Compound & System & Method & Remark & Share of surface-reflected electrons that conserve k∥ & Fraction of electron reflection that is interband \\
\hline
fcc Ir(100) with one adsorbed Ru atom per cell & 118 Å² surface cell & r²SCAN & not checked against measurements & 0.67 & 0.30 \\
P21/m AuAl(010) with one adsorbed Cl atom per cell & 160 Å² surface cell, cell with β = 92° & r²SCAN & not checked against measurements; a wider cell would probably scatter more & 0.91 & 0.21 \\
hcp Ru(10-10) with 7.6 N atoms per nm², deposited at random and annealed & mean of 2 samples, cut with its top layer 0.78 Å above the next, 92 Å² surface cell & r²SCAN & not checked against measurements & 0.37 & 0.54 \\
Ta adatom on CsCl-type IrAl(110), one per surface cell & 101 Å² surface cell & r²SCAN & not checked against measurements; a wider cell would probably scatter more & 0.85 & 0.08 \\